Computed values

Q: What does PBEsol+SOC give for selenium replacing bromine in NaIBr2 in P63/mmc (on 1 of 16 sublattice sites)?
A: The total magnetization of the cell is 0.949 Bohr magnetons, the largest single-site spin moment (m_max) is 0.231 Bohr magnetons and the magnitude of the largest atomic orbital magnetic moment is 0.198 Bohr magnetons.

Q: What does DFT-PBEsol give for a neutral indium-site vacancy (site 1 of 2) in In2GaAl4As7 in R3m (42-atom simulation cell) (remark: doubtful: it relaxed to a cell whose proportions differ from the given one's by over 8%)?
A: The total magnetization of the cell is 0.755 Bohr magnetons and the largest single-site spin moment (m_max) is 0.147 Bohr magnetons.

Q: What does HSE06+D3(BJ) give for niobium replacing tungsten (next to 6 Se) in W3MoS2Se6 in Cm (on 1 of 6 sublattice sites) (remark: doubtful)?
A: The total magnetization of the cell is 0.251 Bohr magnetons and the largest single-site spin moment (m_max) is 0.094 Bohr magnetons.

Task: estimate the hybrid DFT (HSE06) result for silver replacing indium in InN in F-43m (on 1 of 16 sublattice sites) (remark: doubtful: a missing or small moment may come from starting with too little spin, or none).
Answer: total magnetization of the cell 0.250 Bohr magnetons and largest single-site spin moment (m_max) 0.049 Bohr magnetons

Q: What does OFR2 give for iron replacing platinum in hexagonal PtSn (on 1 of 16 sublattice sites) (remark: doubtful)?
A: The total magnetization of the cell is 2.133 Bohr magnetons.

Q: What does WC give for bromine replacing selenium in Ag3NO3Se in R3c (on 1 of 4 sublattice sites) (remark: doubtful)?
A: The total magnetization of the cell is 0.001 Bohr magnetons and the largest single-site spin moment (m_max) is 0.000 Bohr magnetons.

Q: What does PBEsol+D3(BJ) give for arsenic replacing oxygen in NaCl-type SrO (on 1 of 16 sublattice sites) (remark: doubtful)?
A: The total magnetization of the cell is 1 Bohr magnetons.

Q: What does DFT (r2SCAN) give for Cl substituting for O (site 1 of 2) in CaNi4O8 in R-3m (1 in 16)?
A: The total magnetization of the cell is 5 Bohr magnetons and the largest single-site spin moment (m_max) is 1.653 Bohr magnetons.

Task: estimate the BEEF-vdW result for zinc replacing nickel in LaNiO3 in Imma (on 1 of 8 sublattice sites) (remark: doubtful: the result may owe much to the strain of another method's geometry).
Answer: total magnetization of the cell 3.351 Bohr magnetons and largest single-site spin moment (m_max) 0.815 Bohr magnetons

Q: What does TM give for Cd substituting for Li in Li2H6PtO6 in P-3 (1 in 6)?
A: The total magnetization of the cell is 1 Bohr magnetons and the largest single-site spin moment (m_max) is 0.193 Bohr magnetons.

Task: estimate the DFT-PBEsol result for Co substituting for Ni in Fe3Ni in I4/mmm (1 in 9).
Answer: total magnetization of the cell 69.77 Bohr magnetons and largest single-site spin moment (m_max) 2.513 Bohr magnetons

Task: estimate the WC result for Ni substituting for N in pyrite-type GeN2 in Pa-3 (1 in 16).
Answer: total magnetization of the cell 1 Bohr magnetons and largest single-site spin moment (m_max) 0.377 Bohr magnetons

Q: What does DFT-PBEsol give for a neutral niobium-site vacancy in a sheet of InNbO3 (30-atom simulation cell)?
A: The total magnetization of the cell is 1 Bohr magnetons.

Task: estimate the WC result for lithium replacing nickel in wolframite-type NiMoO4 (on 1 of 4 sublattice sites) (remark: not the ground state).
Answer: total magnetization of the cell 5.035 Bohr magnetons and largest single-site spin moment (m_max) 1.255 Bohr magnetons

Task: estimate the r²SCAN+D3(BJ) result for niobium replacing barium in Ba2BiTaO6 in R-3 (on 1 of 6 sublattice sites).
Answer: total magnetization of the cell 1 Bohr magnetons and largest single-site spin moment (m_max) 0.143 Bohr magnetons

Q: What does r²SCAN+D3(BJ) give for a neutral At vacancy (site 2 of 4) in CdAt3 in C2 (32-atom cell)?
A: The total magnetization of the cell is 0.996 Bohr magnetons and the largest single-site spin moment (m_max) is 0.169 Bohr magnetons.